We ran harmonic transition-state theory on r²SCAN+rVV10//rev-vdW-DF2 on the reaction MoH2(EtCp)2* + O* → MoH2(cyclo[C(CHCH3)CHCHCHCH])(EtCp)* + OH* on Mo(110) precovered with 9.1 O per nm² (supercell area of 1.75 nm²) (remark: the same calculation in rev-vdW-DF2 missed its lab check on clean surfaces' barriers; an adsorbate's ring lies on the surface, and has nearly left its metal; a lower minimum lies just before the saddle; may be too fast, as any rise to the separated fragments isn't counted) and found that its log10 of the forward rate constant in s⁻¹ (200 °C, per site at unit coverages) is -1.6, its log10 of the forward rate constant in s⁻¹ (300 °C, per site at unit coverages) is 0.6 and its log10 of the forward rate constant in s⁻¹ (400 °C, per site at unit coverages) is 2.2. We ran harmonic transition-state theory on r²SCAN+rVV10//rev-vdW-DF2 on the reaction cyclo[CCHCHCHCH]* + O* → cyclo[CCCHCHCH]* + OH* on Ir(100) (remark: the same calculation in rev-vdW-DF2 missed its lab check on barriers) and found that its log10 of the forward rate constant in s⁻¹ (200 °C, per site at unit coverages) is 2.8, its log10 of the forward rate constant in s⁻¹ (300 °C, per site at unit coverages) is 4.5, its log10 of the forward rate constant in s⁻¹ (400 °C, per site at unit coverages) is 5.7 and its log10 of the backward rate constant in s⁻¹ (300 °C, per site at unit coverages) is 2.9. When the Langmuir–Hinshelwood step N$_2$H$_4$* + Cl* → NH$_2$NH* + HCl* on the (0001) surface of Ru precovered with 5.9 Cl per nm² (supercell area of 1.02 nm²) is calculated with harmonic transition-state theory on RPBE//rev-vdW-DF2, the log10 of the forward rate constant in s⁻¹ (200 °C, per site at unit coverages) is -3.8, the log10 of the forward rate constant in s⁻¹ (300 °C, per site at unit coverages) is -0.8, the log10 of the forward rate constant in s⁻¹ (400 °C, per site at unit coverages) is 1.3 and the log10 of the backward rate constant in s⁻¹ (300 °C, per site at unit coverages) is 6.7. When the dissociation of adsorbed C$_2$H$_5$ into adsorbed C$_2$H$_4$ and H on Rh(100) is calculated with harmonic transition-state theory on rev-vdW-DF2 (remark: this method missed its lab check on barriers), the log10 of the forward rate constant in s⁻¹ (200 °C) is 11.1, the log10 of the forward rate constant in s⁻¹ (300 °C) is 11.4, the log10 of the forward rate constant in s⁻¹ (400 °C) is 11.6 and the log10 of the backward rate constant in s⁻¹ (300 °C, per site at unit coverages) is 6.9.